Simulation summary

A surface Zr atom (bonded to 6 O, and to Cl of the adsorbate; 1.3 Å below the adsorbate-free surface's top heavy atom) beside intact adsorbed AlMe2Cl on bare monoclinic ZrO2(-111) (coverage 0.75 per nm²) was studied in HSE06 ΔSCF on r2SCAN+rVV10 geometries (remark: its lab check passed, but had no case like this; less sure for a transition metal in a compound), where its E_B(Zr 3d5/2) − E_B(substrate Zr 3d5/2) equals 0.10 eV.